DFT results

Formula; Space group; System; Functional; Remark; Result
Zn2Mg2PbSeTe4; Cm; -; PBEsol; -; energy of formation -0.58 eV per atom
Sn2NbS2Se4; P3m1; biaxial ε∥ = -1.2%, (0001) plane; r2SCAN+D3(BJ); -; "lattice constant a 3.560 Å; lattice constant c 19.18 Å; density 5.605 g/cm³; mean distance to the nearest neighbour 2.642 Å; shortest distance from Se to its first shell of neighbours 2.690 Å; longest distance from Se to its first shell of neighbours 3.497 Å"
Ga3BN2Sb2; Pm; -; r2SCAN+D4+SOC; doubtful: it includes the strain energy of another functional's geometry; energy of formation -0.15 eV per atom
Hf3Ba4O10; I4/mmm; -; PBEsol; -; lowest optical phonon at the zone centre (negative if imaginary) 49.75 cm⁻¹
PdCoFeV; Pmmm; -; r2SCAN; doubtful; "Poisson's ratio (Hill average) 0.243; longitudinal speed of sound in a polycrystal 5.806 km/s; transverse speed of sound in a polycrystal 3.384 km/s; elastic Debye temperature 477.6 K"
Cu2EuSi2; I4/mmm; -; PBEsol; -; "density of states within about 0.2 eV of the Fermi level 1.336 states/eV per atom; spin polarisation near the Fermi level 76.27 %; largest spin moment on one atom 6.393 μB"
Au2Nb3Ti3; R32; -; HSE06; -; calculated band gap 0.00 eV
HfRh3B; Pm-3m; -; vdW-DF2; -; volume 15.0 Å³ per atom